Within DFT (LDA), CsRbPdBiAs [Amm2] is found to have a Cs2PdBiAs–Rb2PdBiAs mixing energy (Amm2 endmembers as reference) of -2.119 meV atom⁻¹.